Computed values

methylated amorphous SiO2 with 2.8 Si-CH3/nm² and 1.4 OH/nm² (model of SiOCH), H2 adsorbed on a full inhibitor layer of hexamethyldisilazane (bound by SiMe3(NHSiMe3) + H* → SiC3H9* + SiC3H11N; 0.7 per nm²), 1.45 nm² supercell / r2SCAN+rVV10 (remark: one patch of a glass that a learned potential made; the slab may have a lower form) / d_min(H_molecule–O_surface) 2.69 Å / adsorbate net charge from Bader analysis 0.00 e